DFT results

Task: estimate the GGA-PBEsol result for grain-boundary diffusion of Hf along the Σ11 (113)[1-10] symmetric tilt boundary of fcc Rh (remark: the same calculation in r2SCAN missed its lab check).
Answer: energy change on segregation from the lowest-energy site in bulk Rh (negative if energetically favourable) -0.27 eV

Task: estimate the RPBE result for migration of platinum in the plane of the coincidence interface between Rh(111) and the Ti-terminated (111) face of TiN (matched at 16:13 surface cells, rotated by 13.9°, TiN strained by -0.4% and -0.4%) (remark: the same calculation in r2SCAN missed its lab check; an idealized interface; metastable, as the host can rebuild around the defect).
Answer: energy change on segregation from the lowest-energy site in bulk Rh (negative if energetically favourable) -0.31 eV